Simulation summary

HISS gives a near-interfacial V_Si center in a SiO2-on-Si(110) stack (depth 2.9 Å in Si (interface 1), site coordinated by 4 Si) (remark: one site in one model; the same calculation in HSE06 missed its lab check) a 0/-1 trap level above the silicon valence band edge of 0.94 eV. DFT-HSE06 gives an O vacancy near the interface of HfO2/SiO2 on Si(001) (2.6 Å into the amorphous SiO2 from interface 3, the second interface of SiO2 with HfO2, at a site bonded to 1 Hf + 1 Si) (remark: one site in one model; a metastable level; this method missed its lab check) a +2/+1 trap level above the silicon valence band edge of 0.34 eV, an E_CBM(Si) − ε(+2/+1) of 0.79 eV, an ε(+2/+1) − E_VBM, a-HfO2 of 3.56 eV, an E_C − E_t (+2/+1, a-HfO2) of 2.00 eV, an ε(+2/+1) − E_VBM, a-SiO2 of 4.16 eV and an E_C − E_t (+2/+1, a-SiO2) of 3.31 eV. DFT-r2SCAN gives a Si dangling bond back-bonded to three Si atoms near the Al2O3/Si(001) interface (0.9 Å beneath the top (001) surface of Si in contact with Al2O3, interface 1) (remark: one site in one model; the same calculation in HSE06 failed its lab check) a 0/-1 trap level above the silicon valence band edge of 0.38 eV. DFT-r2SCAN gives V_O defect in the interface region of HfO2 on Si(001) (defect 3.8 Å deep in amorphous HfO2 from its interface (no. 1) with the top surface of (001)-oriented Si, at a site bound to 4 Hf) (remark: one site in one model; one charge is only metastable; not converged with the cell's size; a lower structure may be missing; the same calculation in HSE06 missed its lab check) a +2/+1 trap level above the silicon valence band edge of 1.72 eV and a +2/0 trap level above the silicon valence band edge of 1.65 eV. DFT-HSE06 predicts that interstitial H near the interface of Si3N4 on Si(001) (0.2 Å into the Si from interface 2, bonded to 1 N at charge +1, bonded to 1 Si at charge -1) (remark: one site in one model; a metastable level; includes a wider rearrangement of the stack; this method missed its lab check) has a 0/-1 trap level above the silicon valence band edge of 0.00 eV, an E_CBM(Si) − ε(0/-1) of 1.13 eV, an ε(0/-1) − E_VBM, a-Si3N4 of 1.43 eV and an E_C − E_t (0/-1, a-Si3N4) of 3.01 eV. DFT-HSE06 predicts that a Si dangling bond (backed by three Si, a model of the Pb1 centre) with added SH near the interface of Si4O5N2/Si(001) (in the silicon, 1.1 Å away from interface 2) (remark: one site in one model; one charge is only metastable; a lower structure may be missing; the passivant also bonds to other atoms; this method missed its lab check) has a +2/+1 trap level above the silicon valence band edge of -0.27 eV.